First-principles data

trigonal FePtCo (P3m1, No. 156) | DFT (PBE) | electronic DOS in a window of about ±0.2 eV centered on the Fermi energy 1.153 states/eV per atom | average band velocity magnitude at EF 2.719 10⁵ m/s | electron spin polarization in an energy window around EF -68.03 % | maximum spin magnetic moment on a single atom 2.800 μB | polarization-averaged intraband plasma energy 5.837 eV | intraband plasma energy for polarisation parallel to the basal plane 6.198 eV
cubic LiRuIn2 (Fm-3m, No. 225), biaxially strained by +1.5% in the (110) plane | DFT (PBE) (remark: doubtful: the differences between the cells may be largely numerical noise or rounding; without LO-TO splitting) | highest optical phonon frequency at Γ 349 cm⁻¹
hexagonal MoSeS (P-6m2, No. 187), biaxially strained by +0.75% in the (0001) plane | DFT-LDA | effective mass of electrons 0.69 m0
Ga4Te2SeS, isolated sheet, both in-plane lattice constants changed by +2.4% | HSE06@PBE | calculated energy band gap 1.97 eV